DFT results

r2SCAN meta-GGA run on diffusion of carbon along the Σ3 (111)[11̄0] symmetrical tilt grain boundary in face-centered cubic copper (remark: this method missed its lab check) finished: migration barrier of the interstitial C (along [1-10]) = 0.97 eV, migration barrier of the interstitial C (along [11-2]) = 0.97 eV